DFT results

Compound; Symmetry; Case; Method; Remark; Result
MgCd7Te8; F-43m; (110) surface, ending in MgCd3Te4 over Cd4Te4, from the bulk band edges; r2SCAN+rVV10; -; E_vac − E_VBM 5.59 eV
As1 Cu1 Ge1 S1; R3m, rhombohedral; -; DFT-r2SCAN; -; V/N 20.1 Å³/atom
Br3 H3 N1 Sc1; P-1, triclinic; (010) slab, top layer Br, then Br and H, from the bulk band edges; DFT-HSE06; -; E_vac − E_VBM 7.95 eV
zinc-blende gallium arsenide; F-43m, cubic; Se_As-Se_As associate; DFT-r2SCAN; -; binding energy ((Se_As-Se_As)^2+ from Se_As^1+ + Se_As^1+, energy released on pairing) -0.27 eV
F6 Pb1 Pt1; R-3m, rhombohedral; (11-20) slab, top layer 2 F, then PbPtF2; DFT-r2SCAN; -; outward relaxation of surface F atoms relative to the slab center 0.02 angstrom
cassiterite (tin dioxide); -; Ga_Sn-V_O associate; PBE0; at or just beyond a band edge in HSE06; "(1+/0) CTL above the VBM 3.29 eV; (1+/0) CTL below the CBM 0.26 eV"
CaGa4; C2/m; (110) surface, ending in half a plane of Ca over Ga; DFT-r2SCAN; -; outward relaxation of surface Ca atoms relative to the slab center -0.55 angstrom
rock-salt strontium oxide; -; (110) slab, top layer SrO, then SrO; DFT-r2SCAN; -; "outward relaxation of surface Sr atoms relative to the slab center -0.09 angstrom; outward relaxation of surface O atoms relative to the slab center -0.19 angstrom"